{"formula": "VO2 (vanadium dioxide)", "sg": "#225", "xc": "GGA-PBEsol", "remark": "doubtful", "minimum optical phonon frequency ω_min at the Γ point (imaginary modes negative) [cm^-1]": -71.06}
{"formula": "Sr2PdO3", "sg": "#71", "case": "+1% uniaxial strain along [001]", "xc": "r²SCAN", "minimum optical phonon frequency ω_min at the Γ point (imaginary modes negative) [cm^-1]": -107.5}
{"formula": "Al2NP", "sg": "#160", "xc": "SevenNet-0 (machine-learned potential)", "minimum optical phonon frequency ω_min at the Γ point (imaginary modes negative) [cm^-1]": 153.3}
{"formula": "HfZrN2", "sg": "#123", "case": "-3% biaxial strain in the (001) plane", "xc": "GGA-PBEsol", "minimum optical phonon frequency ω_min at the Γ point (imaginary modes negative) [cm^-1]": 183.1}